Calculated properties

a Si vacancy with added H near the interface of Si3N4 on Si(001), 1.2 Å into the Si from interface 1 by r²SCAN (remark: one site in one model; the defect moves or rebonds away from this site; includes a wider rearrangement of the stack; the passivant doesn't stay bonded at the defect; its rebonding leaves an atom further out short of a bond; its depth differs with its charge; not checked against measurements) -> binding energy of H relative to a free H atom (positive if bound), charge state +1 before and after binding 4.21 eV
otherwise H-covered Ge(001)-2×1, reaction Br* + H* → HBr(g) (recombinative desorption) at the two atoms of one dimer (Ge-Br and Sn-H), 2.56 nm² cell by r2SCAN+rVV10 (remark: this method missed its lab check on barriers; no saddle was found) -> activation energy Ea 1.92 eV
amorphous In-Ga-Zn oxide (In:Ga:Zn = 2:3:1), In atom (bonded to 6 O at 2.13 to 2.27 Å), defect-free, quenched sample 5 by LAK on r2SCAN geometries (remark: such values missed their lab check, which had only other elements; a learned potential made the glass) -> quadrupole coupling constant C_Q of ¹¹⁵In -90 MHz
Si on C's site near the interface of nitrided SiO2 on the polar faces of 4H-SiC, 0.7 Å into the 4H-SiC from interface 1, the Si face, (0001), of 4H-SiC against nitrided SiO2, at a site bonded to 4 Si by TASK (remark: one site in one model; shallow levels aren't counted; includes a wider rearrangement of the stack) -> equilibrium charge state for EF = E_VBM of 4H-SiC 1 e, stable charge state at the CBM of 4H-SiC 0.00 e
InGaZnO4 [P2/m], N on O's site next to a vacancy of In, Ga and Zn ordered in rows, charge -1, spin 1/2, on the In site with 6 O at a mean 2.19 Å and the O site with 1 Ga and 3 In at a mean 2.15 Å, about C1 symmetry, nucleus: In with 5 O at 2.10 to 2.27 Å and 1 N at 2.23 Å, 2.23 Å from the atom with the most spin by DD-PBE0 on HSE06 geometries (remark: this charge is never the stable one) -> e²Qq/h of ¹¹⁵In -90.6 MHz, Voronoi spin population of the atom -0.002 electrons
the reaction AlH(CH3)2* → AlH(CH3)* + CH3* on Al/Ni-terminated NiAl(110) precovered with 2.4 dmap per nm², 1.64 nm² cell, dmap: 1-dimethylamino-2-propoxide by harmonic transition-state theory on optB88-vdW//rev-vdW-DF2 (remark: the same calculation in rev-vdW-DF2 missed its lab check on clean surfaces' barriers; the layer rearranges into a lower form than its reference; the layer has a lower arrangement that the search missed) -> log10(k_rev/s⁻¹) at 300 °C, per site at unit coverages 5.2
cleavage of CH2CHCH* into CHCHCH* + H* on a δ-Ni2Si(100) slab (cell axes b < a < c) terminated by Ni and pre-covered by 15.3 Si per nm², 1.05 nm² cell by harmonic transition-state theory on r2SCAN+rVV10//rev-vdW-DF2 (remark: the same calculation in rev-vdW-DF2 missed its lab check on clean surfaces' barriers) -> log10(k_rev/s⁻¹) at 300 °C, per site at unit coverages 2.0
clean β-Si3N4(0001) slab, N atom (bonded to 3 Si) of intact adsorbed trisilylamine, coverage 0.67 per nm² by HSE06 ΔSCF on r2SCAN+rVV10 geometries (remark: its lab check passed, but had no case like this; the surface is metastable, as it has a lower form; at best metastable, as a reacted form is lower) -> N 1s binding energy (referenced to the vacuum level of the adsorbate-free surface, calibrated to one measured line) 404.52 eV, EB(N 1s) − EB(substrate N 1s) 1.87 eV
Al-doped ZnTe (F-43m, 5.6×10²⁰ cm⁻³, 3.12% of Zn sites substituted), periodic array of neutral dopants, at the undoped r2SCAN+rVV10 lattice, no spin-orbit coupling by HSE06 on r2SCAN geometries (remark: not checked against measurements) -> VBM energy of the doped crystal relative to the pristine VBM, after alignment at the host cores -0.052 eV, Bloch character retained by the valence band edge 99 %, projection of the VBM state onto Al 0.1 %, EC(doped) − EC(undoped) with the host cores aligned -0.098 eV, Bloch character retained by the conduction band edge 91 %, Al share of the CB edge 5.3 %
complex of one nitrogen vacancy and 2 hydrogen atoms near the interface of Al2O3 on Al0.25Ga0.75N(0001), 1.5 Å into the Al0.25Ga0.75N from interface 1, the Ga face, (0001), of Al0.25Ga0.75N against Al2O3 by HSE (remark: one site in one model; not checked against measurements) -> −ΔE for the capture of 2 free H atoms, with q = 0 before and after capture 4.28 eV, −ΔE for the capture of 2 free H atoms, with q = -1 before and after capture 4.92 eV, −ΔE for the capture of 2 free H atoms, with q = -2 before and after capture 4.66 eV, −ΔE for the capture of 2 free H atoms, with q = -3 before and after capture 4.37 eV
Q³ α-cristobalite SiO2(101) surface (4.9 SiOH nm⁻²), band of the Si-O stretch of OH bonded to Si (mixed with the bend of OH bonded to Si; motion of the slab's own bonds; 8 modes per cell) at the reacting site before the step O-H* + SiPh(OMe)3 → O-SiPh(OMe)2* + MeOH, 1.6 nm² cell by rev-vdW-DF2 (remark: not checked against measurements) -> infrared intensity per cell for polarization perpendicular to the surface 530 km/mol
zircon-type HfSiO4, complex of H in an interstitial position and B substituting for Si, charge -1, spin 1/2, about C1 symmetry, nucleus: O with 1 Si at 1.65 Å and 2 Hf at 2.10 to 2.12 Å, 2.61 Å from the atom with the most spin by PBEsol on HSE06 geometries (remark: this charge is never the stable one) -> Fermi contact hyperfine coupling a_iso of ¹⁷O -61.5 MHz, anisotropic ¹⁷O hyperfine coupling constant b (A∥ = a + 2b) -7.55 MHz, oxygen-17 quadrupole coupling constant (QCC) -2.23 MHz, Voronoi spin population of the atom 0.059 electrons